DFT results

Within rev-vdW-DF2, the transition state for O penetration into the Ru(10-10) surface (1.4 O atoms/nm², between its most stable site on the surface and that up to 2.15 Å deep) is found to have a Δz of O from the topmost clean-surface atoms (positive outward) of -0.73 Å, a nearest O–Ru separation of 1.90 Å and a net charge on oxygen (Bader partitioning) of -0.94 e. atomic O on the Ni-terminated δ-Ni2Si(100) surface (axes b < a < c, the most weakly bound atom of an adsorbed layer of 5.7 O atoms/nm² (3 per cell), with the others left on the surface, most stable site) was studied in rev-vdW-DF2 (remark: metastable, as a structure with a displaced host atom lies lower), where its Δz of O from the topmost clean-surface atoms (positive outward) equals 0.66 Å, its nearest O–Si separation equals 1.62 Å, its nearest O–Ni separation equals 1.87 Å, its shortest distance from this oxygen atom to another oxygen atom of the layer equals 3.63 Å and its net charge on oxygen (Bader partitioning) equals -1.26 e. Within rev-vdW-DF2, O_Ta defect at a depth of 0.9 Å in N-terminated ε-TaN(10-11) (O relaxes off the site) (remark: a host atom moved far off its site; metastable, as the impurity lies over 1 eV lower away from the site) is found to have a Δz of O from the topmost clean-surface atoms (positive outward) of 0.12 Å, an O off-centering distance of 2.26 Å, a nearest O–Ta separation of 1.96 Å, a net charge on oxygen (Bader partitioning) of -1.05 e and a maximum host-atom displacement Δr_max of 1.21 Å. Within rev-vdW-DF2, subsurface O_i in NbSi2(10-12) (Si termination) (1.0 O atoms/nm², most stable site 2.15 to 4.3 Å deep) is found to have a Δz of O from the topmost clean-surface atoms (positive outward) of -3.44 Å, a nearest O–Si separation of 1.74 Å and a net charge on oxygen (Bader partitioning) of -1.63 e. Within rev-vdW-DF2, interstitial O in the Pd(100) subsurface (1.6 O atoms/nm², most stable site up to 2.15 Å deep) is found to have a Δz of O from the topmost clean-surface atoms (positive outward) of -0.44 Å, a nearest O–Pd separation of 1.96 Å and a net charge on oxygen (Bader partitioning) of -0.71 e. the O in-diffusion saddle point for the Si termination of IrSi(011) (axes b < a < c, 1.3 O atoms/nm², between its most stable site up to 2.15 Å deep and that 2.15 to 4.3 Å deep) was studied in rev-vdW-DF2, where its Δz of O from the topmost clean-surface atoms (positive outward) equals -2.91 Å, its nearest O–Si separation equals 1.75 Å, its nearest O–Ir separation equals 2.06 Å and its net charge on oxygen (Bader partitioning) equals -1.47 e. the transition state for diffusion of O into the Al-terminated γ-TiAl(110) surface (indices of the four-atom cell, the most weakly bound atom of an adsorbed layer of 4.4 O atoms/nm² (3 per cell), with the others left on the surface, between its most stable site up to 2.15 Å deep and that 2.15 to 5 Å deep) was studied in rev-vdW-DF2, where its Δz of O from the topmost clean-surface atoms (positive outward) equals -1.66 Å, its nearest O–Al separation equals 1.80 Å, its nearest O–Ti separation equals 1.95 Å, its shortest distance from this oxygen atom to another oxygen atom of the layer equals 2.40 Å and its net charge on oxygen (Bader partitioning) equals -1.60 e. Within rev-vdW-DF2, O_Mo in Mo3Si(110) (Si-terminated, site depth 2.4 Å) (O relaxes off the site) is found to have a Δz of O from the topmost clean-surface atoms (positive outward) of -1.74 Å, an O off-centering distance of 0.99 Å, a nearest O–Si separation of 1.84 Å, a nearest O–Mo separation of 2.03 Å, a net charge on oxygen (Bader partitioning) of -1.28 e and a maximum host-atom displacement Δr_max of 0.47 Å. Within rev-vdW-DF2, stepped Rh(211) with one Rh atom at a depth of 4.5 Å replaced by O (O relaxes off the site) is found to have a Δz of O from the topmost clean-surface atoms (positive outward) of -3.61 Å, an O off-centering distance of 0.99 Å, a nearest O–Rh separation of 1.99 Å, a net charge on oxygen (Bader partitioning) of -0.75 e and a maximum host-atom displacement Δr_max of 0.06 Å. the O in-diffusion saddle point for the Al termination of Al3Ti(110) (the most weakly bound atom of an adsorbed layer of 5.7 O atoms/nm² (4 per cell), with the others left on the surface, between its most stable site on the surface and that up to 2.15 Å deep) was studied in rev-vdW-DF2 (remark: the saddle leads to a state with another adatom moved), where its Δz of O from the topmost clean-surface atoms (positive outward) equals 0.24 Å, its nearest O–Al separation equals 1.81 Å, its shortest distance from this oxygen atom to another oxygen atom of the layer equals 2.54 Å and its net charge on oxygen (Bader partitioning) equals -1.70 e. an adatom of oxygen on the (110)-oriented tungsten surface (1.8 O atoms/nm², most stable site) was studied in rev-vdW-DF2, where its Δz of O from the topmost clean-surface atoms (positive outward) equals 1.23 Å, its nearest O–W separation equals 2.06 Å and its net charge on oxygen (Bader partitioning) equals -1.10 e. Within rev-vdW-DF2, O absorbed interstitially just beneath the CoAl(110) surface with Al/Co termination (1.5 O atoms/nm², most stable site up to 2.15 Å deep) is found to have a Δz of O from the topmost clean-surface atoms (positive outward) of -0.84 Å, a nearest O–Al separation of 1.83 Å, a nearest O–Co separation of 1.98 Å and a net charge on oxygen (Bader partitioning) of -1.48 e. the Al-terminated Al3Ta(110) slab with O substituted at one Al site 1.1 Å below the surface (O relaxes off the site) was studied in rev-vdW-DF2 (remark: metastable, as a structure with a displaced host atom lies lower), where its Δz of O from the topmost clean-surface atoms (positive outward) equals 0.12 Å, its O off-centering distance equals 1.65 Å, its nearest O–Al separation equals 1.86 Å, its nearest O–Ta separation equals 2.10 Å, its net charge on oxygen (Bader partitioning) equals -1.54 e and its maximum host-atom displacement Δr_max equals 0.32 Å. Within rev-vdW-DF2, the transition state for diffusion of O into the Si-terminated NiSi2(111) surface (2.0 O atoms/nm², between its most stable site up to 2.58 Å deep and that 2.58 to 5.16 Å deep) is found to have a Δz of O from the topmost clean-surface atoms (positive outward) of -2.96 Å, a nearest O–Si separation of 1.70 Å, a nearest O–Ni separation of 1.96 Å and a net charge on oxygen (Bader partitioning) of -1.56 e. Within rev-vdW-DF2, O in place of one Ni atom 4.3 Å below the Al-terminated NiAl(100) surface (O relaxes off the site) is found to have a Δz of O from the topmost clean-surface atoms (positive outward) of -2.88 Å, an O off-centering distance of 1.43 Å, a nearest O–Al separation of 1.93 Å, a nearest O–Ni separation of 2.25 Å, a net charge on oxygen (Bader partitioning) of -1.75 e and a maximum host-atom displacement Δr_max of 0.85 Å. the Si-terminated ZrSi2(021) slab with one O atom substituted for Si in its uppermost atomic plane (axes c < a < b, O relaxes off the site) was studied in rev-vdW-DF2, where its Δz of O from the topmost clean-surface atoms (positive outward) equals 0.21 Å, its O off-centering distance equals 2.18 Å, its nearest O–Si separation equals 1.74 Å, its net charge on oxygen (Bader partitioning) equals -1.44 e and its maximum host-atom displacement Δr_max equals 0.22 Å. atomic O on the Si-terminated tetragonal WSi2(112) surface (the most weakly bound atom of an adsorbed layer of 9.7 O atoms/nm² (8 per cell), with the others left on the surface, most stable site) was studied in rev-vdW-DF2 (remark: the layer reconstructs the surface, and other reconstructions may be lower), where its Δz of O from the topmost clean-surface atoms (positive outward) equals 1.55 Å, its nearest O–Si separation equals 1.68 Å, its shortest distance from this oxygen atom to another oxygen atom of the layer equals 2.71 Å and its net charge on oxygen (Bader partitioning) equals -1.55 e. Within rev-vdW-DF2, the Si-terminated CoSi2(111) slab with O substituted at one Si site 4.5 Å below the surface (O relaxes off the site) (remark: in this small cell a structure with slid planes lies lower) is found to have a Δz of O from the topmost clean-surface atoms (positive outward) of -5.14 Å, an O off-centering distance of 1.11 Å, a nearest O–Si separation of 1.68 Å, a nearest O–Co separation of 1.98 Å, a net charge on oxygen (Bader partitioning) of -1.33 e and a maximum host-atom displacement Δr_max of 0.15 Å. Within rev-vdW-DF2, subsurface O_i in RuAl(100) (Al termination) (1.4 O atoms/nm², most stable site 2.15 to 4.3 Å deep) is found to have a Δz of O from the topmost clean-surface atoms (positive outward) of -2.75 Å, a nearest O–Al separation of 1.82 Å, a nearest O–Ru separation of 2.18 Å and a net charge on oxygen (Bader partitioning) of -1.40 e. Within rev-vdW-DF2, the transition state for diffusion of O into the Al/Rh-terminated RhAl(110) surface (the most weakly bound atom of an adsorbed layer of 5.3 O atoms/nm² (4 per cell), with the others left on the surface, between its most stable site on the surface and that up to 2.15 Å deep) is found to have a Δz of O from the topmost clean-surface atoms (positive outward) of -0.42 Å, a nearest O–Al separation of 1.76 Å, a nearest O–Rh separation of 2.15 Å, a shortest distance from this oxygen atom to another oxygen atom of the layer of 2.76 Å and a net charge on oxygen (Bader partitioning) of -1.32 e. substitutional O at a lattice site 5.2 Å below the ferromagnetic Ni(100) surface (O relaxes off the site) was studied in rev-vdW-DF2, where its Δz of O from the topmost clean-surface atoms (positive outward) equals -4.71 Å, its O off-centering distance equals 0.85 Å, its nearest O–Ni separation equals 1.87 Å, its net charge on oxygen (Bader partitioning) equals -0.85 e, its change in the slab's magnetic moment equals -0.2 μB and its maximum host-atom displacement Δr_max equals 0.05 Å. Within rev-vdW-DF2, O in place of one Ti atom 4.2 Å below the Si-terminated C49-TiSi2(021) surface (axes a < c < b, O relaxes off the site) (remark: the real surface would probably be partly covered by its own adatoms) is found to have a Δz of O from the topmost clean-surface atoms (positive outward) of -2.83 Å, an O off-centering distance of 1.72 Å, a nearest O–Si separation of 1.80 Å, a nearest O–Ti separation of 2.13 Å, a net charge on oxygen (Bader partitioning) of -1.65 e and a maximum host-atom displacement Δr_max of 0.26 Å. Within rev-vdW-DF2, the transition state for diffusion of O into the Cu(110) surface (1.8 O atoms/nm², between its most stable site up to 2.15 Å deep and that 2.15 to 4.3 Å deep) is found to have a Δz of O from the topmost clean-surface atoms (positive outward) of -3.44 Å, a nearest O–Cu separation of 1.88 Å and a net charge on oxygen (Bader partitioning) of -1.02 e. Within rev-vdW-DF2, O in place of one Ni atom 1.7 Å below the Ni/Si-terminated NiSi(111) surface (axes b < a < c, O relaxes off the site) (remark: metastable, as the impurity lies lower away from the site) is found to have a Δz of O from the topmost clean-surface atoms (positive outward) of -0.14 Å, an O off-centering distance of 1.90 Å, a nearest O–Si separation of 1.70 Å, a net charge on oxygen (Bader partitioning) of -1.53 e and a maximum host-atom displacement Δr_max of 0.31 Å. one oxygen atom incorporated substitutionally on the silicon sublattice of tetragonal MoSi2 at 4.5 Å below the Mo/Si-terminated (110) surface was studied in rev-vdW-DF2, where its Δz of O from the topmost clean-surface atoms (positive outward) equals -4.26 Å, its O off-centering distance equals 0.47 Å, its nearest O–Mo separation equals 2.19 Å, its nearest O–Si separation equals 2.42 Å, its net charge on oxygen (Bader partitioning) equals -1.02 e and its maximum host-atom displacement Δr_max equals 0.19 Å. atomic O on the Ru/Si-terminated CsCl-type RuSi(110) surface (1.4 O atoms/nm², most stable site) was studied in rev-vdW-DF2, where its Δz of O from the topmost clean-surface atoms (positive outward) equals 1.10 Å, its nearest O–Si separation equals 1.64 Å and its net charge on oxygen (Bader partitioning) equals -1.32 e.